Computed values

1. SrTa2O6 (strontium metatantalate) (#162): r2SCAN energy above the convex hull 36 meV/atom, cohesive energy 7.12 eV per atom, crystallographic density Dx 6.98 g/cm3, spin-orbit-corrected formation energy per atom -3.257 eV per atom
2. Cs2HgZn2H6 (#2): r2SCAN energy above the convex hull 38 meV/atom, cohesive energy 1.90 eV per atom, crystallographic density Dx 4.13 g/cm3, spin-orbit-corrected formation energy per atom -0.181 eV per atom